Computed values

Formula	Case	Functional	Remark	Result
uncovered (111) face of aluminum	surface Al atom (bonded to 8 Al, and to F of the adsorbate; 0.3 Å above the adsorbate-free surface's top heavy atom; one of 2 alike) beside reacted MoF6 (split into F4Mo (on Al) and 2 × F (on Al)), areal coverage of 0.91 per square nanometer	PBEsol ΔSCF on r2SCAN+rVV10 geometries	its lab check passed, but had no case like this; other products may be lower	core-level Al 2p3/2 binding energy (from the Fermi level, calibrated to one measured line) 72.88 eV; core-level Al 2p3/2 binding-energy shift (relative to the substrate's own line) 0.23 eV
bare alpha-Al₂O₃ (11̄02)	surface Al atom (bonded to 5 O, and to S of the adsorbate; level with the adsorbate-free surface's top heavy atom) beside reacted EtSH (split into C2H5S (on Al) and H (on O)), areal coverage of 0.82 per square nanometer	HSE06 ΔSCF on r2SCAN+rVV10 geometries	its lab check passed, but had no case like this; its calibration, in a metal, may not carry over; other products may be lower	core-level Al 2p3/2 binding energy (from the vacuum level of the adsorbate-free surface, calibrated to one measured line) 78.83 eV